Calculated properties

r2SCAN gives the (10-10) surface of BaIrAl9 (space group P63/mmc) (ending in 2 Ba over Al) a work function φ of 2.09 eV.
r2SCAN predicts that the (110) surface of CrRhSnO6 (space group P42nm) (ending in 3 O over Cr2Rh2Sn2O6) has a work function φ of 6.27 eV.